Sc₄Co₂RuSn in R3̄m
functional: r2SCAN with spin–orbit coupling
orbital magnetic moment of ruthenium with spins along c: 0.013 Bohr magnetons
Ru orbital moment for magnetization along the a axis: 0.016 Bohr magnetons

C6H10GdN3O11P2 in C2/c
functional: r2SCAN with spin–orbit coupling
orbital moment μL of Gd for b-axis magnetisation: 0.015 Bohr magnetons
μ_orb of Gd (spins ∥ [2 0 3̄]): 0.015 Bohr magnetons

Sc₂Co₂In in Cmmm
functional: r2SCAN with spin–orbit coupling
orbital moment μL of Sc for b-axis magnetisation: -0.007 Bohr magnetons
orbital magnetic moment of scandium with spins along c: -0.008 Bohr magnetons

CaCr(CO3)2 in P-1
functional: r2SCAN with spin–orbit coupling
orbital moment μL of Cr for spins parallel to [0.93 1 0.45]: -0.033 Bohr magnetons
orbital moment μL of Cr for spins parallel to [1 −0.03 −0.83]: -0.011 Bohr magnetons

ScCoIn₂ in Cmcm
functional: r2SCAN with spin–orbit coupling
Sc orbital moment for magnetization along the a axis: -0.006 Bohr magnetons
orbital magnetic moment of scandium with spins along c: -0.009 Bohr magnetons
orbital magnetic moment of cobalt with spins along c: 0.068 Bohr magnetons

Sc₂Ti₃Co₂ in C2/m
functional: r2SCAN with spin–orbit coupling
orbital moment μL of Sc for spins parallel to [0.71 0 1]: 0.002 Bohr magnetons
orbital moment μL of Co for spins parallel to [0.71 0 1]: 0.033 Bohr magnetons
orbital moment μL of Sc for b-axis magnetisation: -0.001 Bohr magnetons
orbital moment μL of Co for b-axis magnetisation: 0.024 Bohr magnetons

Co4Ni8Pt in C2/m
functional: r2SCAN with spin–orbit coupling
orbital moment μL of Pt for spins parallel to [1 0 0.47]: 0.113 Bohr magnetons
μ_orb of Pt (spins ∥ [3 0 4̄]): 0.119 Bohr magnetons

spinel Lu₂MnS₄
functional: r2SCAN with spin–orbit coupling
μ_orb of Mn (spins ∥ [110]): 0.004 Bohr magnetons
μ_orb of Mn (spins ∥ [1 1̄ 0]): 0.004 Bohr magnetons

MnNi₅As in P4/mmm
functional: r2SCAN with spin–orbit coupling
orbital magnetic moment of manganese with spins along c: 0.015 Bohr magnetons
Mn orbital moment for magnetization along the a axis: 0.015 Bohr magnetons

L10 Ni2FeGa in I4/mmm
functional: r2SCAN with spin–orbit coupling
orbital magnetic moment of iron with spins along c: 0.045 Bohr magnetons
orbital magnetic moment of gallium with spins along c: -0.003 Bohr magnetons
Fe orbital moment for magnetization along the a axis: 0.047 Bohr magnetons
Ga orbital moment for magnetization along the a axis: -0.001 Bohr magnetons

Hf3CrAl3Ge2 in P-62m
functional: r2SCAN with spin–orbit coupling
orbital magnetic moment of hafnium with spins along c: 0.001 Bohr magnetons
Hf orbital moment for magnetization along the a axis: -0.009 Bohr magnetons
Cr orbital moment for magnetization along the a axis: -0.015 Bohr magnetons

TiMn₃Ga₂C₂ in P3m1
functional: r2SCAN with spin–orbit coupling
Ti orbital moment for magnetization along the a axis: -0.010 Bohr magnetons

Rb2MnS2 in Ibam
functional: r2SCAN with spin–orbit coupling
Mn orbital moment for magnetization along the a axis: 0.006 Bohr magnetons
orbital moment μL of Mn for b-axis magnetisation: 0.006 Bohr magnetons

Sr₁₀MgRu₄O₂₀ in I4/m
functional: r2SCAN with spin–orbit coupling
orbital magnetic moment of ruthenium with spins along c: 0.016 Bohr magnetons
Ru orbital moment for magnetization along the a axis: 0.022 Bohr magnetons

Fr₂VAs₂ in Ibam
functional: r2SCAN with spin–orbit coupling
orbital magnetic moment of arsenic with spins along c: 0.007 Bohr magnetons
orbital moment μL of V for spins parallel to [1 0.53 0]: -0.029 Bohr magnetons
orbital moment μL of As for spins parallel to [1 0.53 0]: 0.005 Bohr magnetons

CoNi₂Pt in P4/mmm
functional: r2SCAN with spin–orbit coupling
Ni orbital moment for magnetization along the a axis: 0.034 Bohr magnetons